| Crystal | Space group | Theory | Bulk modulus [GPa] |
|---|---|---|---|
| Ca4BiAsO | Cmcm | SevenNet-l3i5+D3(BJ) (machine-learned potential) | 52 |
| Ta5RhPt4 | P4/mmm | DFT (PBEsol) | 269 |